{"formula": "dissociation of adsorbed CH into C* and H* on Ru(10-11)", "xc": "harmonic transition-state theory on RPBE//rev-vdW-DF2", "log10 kf(200 °C) in s⁻¹": 4.4, "log10 kf(300 °C) in s⁻¹": 6.0, "log10 kf(400 °C) in s⁻¹": 7.1, "log10 of the reverse reaction rate per site in s⁻¹ at unit coverages and 300 °C": 4.9}
{"formula": "reaction CHC(a) → C2(a) + H(a) on PtSi(011), Si termination, b < a < c axis convention", "xc": "harmonic transition-state theory on r2SCAN+rVV10//rev-vdW-DF2", "remark": "the same calculation in rev-vdW-DF2 missed its lab check on barriers", "log10 kf(200 °C) in s⁻¹": -7.3, "log10 kf(300 °C) in s⁻¹": -3.9, "log10 kf(400 °C) in s⁻¹": -1.5, "log10 of the reverse reaction rate per site in s⁻¹ at unit coverages and 300 °C": 2.9}